| formula | case | method | remark | result |
|---|---|---|---|---|
| reaction AlH3(N(CH3)3)* → AlH3* + N(CH3)3* on Al-terminated RuAl(100) precovered with 3.1 (Cp) per nm² | 1.61 nm² cell | harmonic transition-state theory on rev-vdW-DF2 | this method missed its lab check on clean surfaces' barriers; no saddle, and the path may rise further; may be too fast, as any rise to the separated fragments isn't counted | log10 of the forward rate constant in s⁻¹ (200 °C) 6.4; log10 of the forward rate constant in s⁻¹ (300 °C) 7.8; log10 of the forward rate constant in s⁻¹ (400 °C) 8.8; log10 of the reaction probability per collision from the gas (300 °C, if the layer doesn't block it) -1.2 |
| the reaction CH3CHCHC* → CH2CHCHC* + H* on Ni/Si-terminated NiSi(010) (axes b < a < c) | - | harmonic transition-state theory on r²SCAN+rVV10//rev-vdW-DF2 | the same calculation in rev-vdW-DF2 missed its lab check on barriers | log10 of the forward rate constant in s⁻¹ (200 °C) 2.2; log10 of the forward rate constant in s⁻¹ (300 °C) 4.1; log10 of the forward rate constant in s⁻¹ (400 °C) 5.5; log10 of the backward rate constant in s⁻¹ (300 °C, per site at unit coverages) 2.8 |
| elementary step RhCl3* → RhCl2* + Cl* on C2H5-covered Rh(111) with 5.0 preadsorbed C2H5 per nm² | 1.01 nm² cell | harmonic transition-state theory on RPBE//rev-vdW-DF2 | an adsorbed state may be short-lived; it may split as it lands; no saddle, and the path may rise further; may be too fast, as any rise to the separated fragments isn't counted | log10 of the forward rate constant in s⁻¹ (200 °C) 9.4; log10 of the forward rate constant in s⁻¹ (300 °C) 9.9; log10 of the forward rate constant in s⁻¹ (400 °C) 10.3 |
| reaction Ir(EtCp)(chd)* + O* → Ir(cyclo[C(CHCH3)CHCHCHCH])(chd)* + OH* on Ir(111) precovered with 7.4 O per nm² | 1.61 nm² cell, chd: 1,3-cyclohexadiene | harmonic transition-state theory on optB88-vdW//rev-vdW-DF2 | the same calculation in rev-vdW-DF2 missed its lab check on clean surfaces' barriers; includes a transfer of charge that depends on the cell, and is probably overstated; an adsorbed state may be short-lived; may be too fast, as any rise to the separated fragments isn't counted | log10 of the forward rate constant in s⁻¹ (200 °C, per site at unit coverages) 3.2; log10 of the forward rate constant in s⁻¹ (300 °C, per site at unit coverages) 4.9; log10 of the forward rate constant in s⁻¹ (400 °C, per site at unit coverages) 6.1 |
| the reaction Ru(C6H6)(chd)* → Ru(cyclo[CH2CHCHCHCHCH])(C6H6)* + H* on Ru(10-11) | chd: 1,3-cyclohexadiene | harmonic transition-state theory on optB88-vdW//rev-vdW-DF2 | the same calculation in rev-vdW-DF2 missed its lab check on barriers | log10 of the forward rate constant in s⁻¹ (200 °C) 5.4; log10 of the forward rate constant in s⁻¹ (300 °C) 6.8; log10 of the forward rate constant in s⁻¹ (400 °C) 7.7; log10 of the reaction probability per collision from the gas (300 °C) 0.0 |
| surface reaction NbBr5(a) → NbBr4(a) + Br(a) on the Si termination of NbSi2(10-12) in the presence of 13.7 preadsorbed Si atoms per nm² | 1.53 nm² cell | harmonic transition-state theory on optB88-vdW//rev-vdW-DF2 | the same calculation in rev-vdW-DF2 missed its lab check on clean surfaces' barriers; the surface itself rearranges; the layer has a lower arrangement that the search missed; the barrier may be too high, as the path starts above the reactants' lowest state; may be too fast, as any rise to the separated fragments isn't counted | log10 of the forward rate constant in s⁻¹ (200 °C) 8.2; log10 of the forward rate constant in s⁻¹ (300 °C) 9.0; log10 of the forward rate constant in s⁻¹ (400 °C) 9.6 |
| elementary step MoOF4* → MoF4* + O* on CH3-covered Mo(110) with 7.1 preadsorbed CH3 per nm² | 1.12 nm² cell | harmonic transition-state theory on rev-vdW-DF2 | this method missed its lab check on clean surfaces' barriers; the layer rearranges into a higher form than its reference, and a lower one may exist; may be too fast, as any rise to the separated fragments isn't counted | log10 of the forward rate constant in s⁻¹ (200 °C) 9.0; log10 of the forward rate constant in s⁻¹ (300 °C) 9.6; log10 of the forward rate constant in s⁻¹ (400 °C) 10.0 |
| the reaction Co(CH2CHCH2)(CO)3* → Co(CO)3* + CH2CHCH2* on Si-terminated CoSi2(111) precovered with 6.1 Co per nm² | 1.49 nm² cell | harmonic transition-state theory on r²SCAN+rVV10//rev-vdW-DF2 | the same calculation in rev-vdW-DF2 missed its lab check on clean surfaces' barriers; a bond is so stretched that an adsorbate may be little more than its pieces; may include the slab's own magnetism; the barrier may be far too high, as the path may not begin at the reactant's lowest pose; a lower path, on which other bonds change too, may exist; only an estimate, as no saddle converged; may be too fast, as any rise to the separated fragments isn't counted | log10 of the forward rate constant in s⁻¹ (200 °C) -1.7; log10 of the forward rate constant in s⁻¹ (300 °C) 0.7; log10 of the forward rate constant in s⁻¹ (400 °C) 2.4 |
| AlH(CH3)* splitting into AlH* and CH3* on the (110) facet of D0₂₃-ZrAl3, Al-terminated | - | harmonic transition-state theory on r²SCAN+rVV10//rev-vdW-DF2 | the same calculation in rev-vdW-DF2 missed its lab check on barriers | log10 of the forward rate constant in s⁻¹ (200 °C) 6.1; log10 of the forward rate constant in s⁻¹ (300 °C) 7.2; log10 of the forward rate constant in s⁻¹ (400 °C) 8.0; log10 of the backward rate constant in s⁻¹ (300 °C, per site at unit coverages) 10.3 |
| surface reaction cyclo[C(CH2CH3)CH2CH2CH2CH]* → cyclo[C(CH2CH3)CH2CH2CHCH]* + H* over the Al-terminated (10-11) plane of Ni2Al3 | - | harmonic transition-state theory on r²SCAN+rVV10//rev-vdW-DF2 | the same calculation in rev-vdW-DF2 missed its lab check on barriers | log10 of the forward rate constant in s⁻¹ (200 °C) 3.6; log10 of the forward rate constant in s⁻¹ (300 °C) 5.3; log10 of the forward rate constant in s⁻¹ (400 °C) 6.5; log10 of the backward rate constant in s⁻¹ (300 °C, per site at unit coverages) 3.8; log10 of the reaction probability per collision from the gas (300 °C) 0.0 |
| cleavage of CCHCHCHC* into CHCHCHC* and C* on Al/Cu-terminated θ-CuAl2(101) | - | harmonic transition-state theory on rev-vdW-DF2 | this method missed its lab check on barriers; the surface itself rearranges | log10 of the forward rate constant in s⁻¹ (200 °C) 0.6; log10 of the forward rate constant in s⁻¹ (300 °C) 2.8; log10 of the forward rate constant in s⁻¹ (400 °C) 4.4; log10 of the backward rate constant in s⁻¹ (300 °C, per site at unit coverages) 7.1 |
| the reaction Ti(N(CH3)2)2Cl2* → Ti(N(CH3)2)2Cl* + Cl* on Al-terminated γ-TiAl(110) precovered with 3.7 CH3CH(CH2)CH3 per nm² | 1.37 nm² cell | harmonic transition-state theory on RPBE//rev-vdW-DF2 | the surface itself rearranges; may include the slab's own magnetism; the layer rearranges into a higher form than its reference, and a lower one may exist; may include a further rebuilding of the surface; getting through the layer probably has a higher barrier; may be too fast, as any rise to the separated fragments isn't counted; the reactant is unbound in this method, so this means little | log10 of the forward rate constant in s⁻¹ (200 °C) -39.0; log10 of the forward rate constant in s⁻¹ (300 °C) -30.8; log10 of the forward rate constant in s⁻¹ (400 °C) -25.0 |